DFT results

| Compound | Space group | Case | Functional | Remark | Energy relative to the R3m ordering [meV/atom] |
|---|---|---|---|---|---|
| B2NP | Cm | - | r²SCAN | doubtful: it includes the strain energy of another functional's geometry | -14.58 |
| LiGaSe2 | P-4m2 | Pm order with 67% unlike pairs | SevenNet-l3i5 (machine-learned potential) | - | -88.03 |
| Cd2SeTe | Ima2, No. 46 | - | GGA-PBEsol | - | -2.034 |
| GaAlAs2 | F-43m, No. 216 | - | PET-MAD-S 1.6 (machine-learned potential) | - | -0.177 |
| CuPt-type Ga2AsSb | - | Pm order with 50% unlike pairs | GGA-PBE | - | 0.000 |
| GaAlP2 | Ima2, No. 46 | - | GGA-PBE | - | 0.341 |
| Cs4SnTeS3 | Cm, No. 8 | Cm order with 50% unlike pairs | MACE-MPA-0 (machine-learned potential) | - | -1.007 |
| Cs2ZnSeSO6 | R-3m, No. 166 | R-3m order with 0% unlike pairs | PBE+D3(BJ) | - | 3.881 |
| GaB3SbAs3 | R3m, No. 160 | Cm order with 50% unlike pairs | HSE06 | doubtful: it includes the strain energy of another functional's geometry | 0.425 |
| In2PAs | Ima2, No. 46 | - | PBE+D3 | doubtful: it includes the strain energy of another functional's geometry | -0.599 |
| GaAl3As3Sb | Ima2, No. 46 | - | GGA-PBE | doubtful: it includes the strain energy of another functional's geometry | 2.908 |
| Ge4SeS3 | Pm | - | r2SCAN+rVV10 | doubtful: it includes the strain energy of another functional's geometry | -0.419 |